First-principles data

Formula	Case	Method	Result
[Fe(C2H5N4)(OH)(H2O)4]3+ cation in aqueous media	octahedral, sextet, ligand bound by 1 ring N, protonated at ring N ×2; ligand, in any protonation state: 3-amino-1,2,4-triazole	ωB97M-V/SMD//B3LYP-D4 with no outer waters	intrinsic atomic orbital charge on Fe 1.90 e; intrinsic atomic orbital charge on the 3-amino-1,2,4-triazole ligand 1.11 e; mean intrinsic atomic orbital charge per water ligand 0.13 e; intrinsic atomic orbital charge on the hydroxide ligand -0.52 e; intrinsic atomic orbital charge on the most positive H 0.449 e; spin population on Fe 4.30
dication [Fe(C2H7NO)(H2O)4]²⁺ in water	octahedral, quintet, ligand bound by 1 alcohol OH and 1 amine N, protonated at coordinated alcohol O; ligand, in any protonation state: ethanolamine	ωB97M-V/SMD//B3LYP-D4 with no outer waters	intrinsic atomic orbital charge on Fe 1.42 e; intrinsic atomic orbital charge on the ethanolamine ligand 0.21 e; mean intrinsic atomic orbital charge per water ligand 0.09 e; intrinsic atomic orbital charge on the most positive H 0.437 e; spin population on Fe 3.79